First-principles data

| Formula | Functional | Elastic constant C44 [GPa] | Drude plasma energy (mean over directions) [eV] | Resistivity times mean free path, ρλ (mean over directions) [10⁻¹⁶ Ω m²] | Poisson's ratio (Hill average) | Longitudinal speed of sound in a polycrystal [km/s] | Transverse speed of sound in a polycrystal [km/s] |
|---|---|---|---|---|---|---|---|
| CsCl-type LuAg | PBEsol | 45.97 | 5.340 | 12.09 | 0.311 | 3.494 | 1.830 |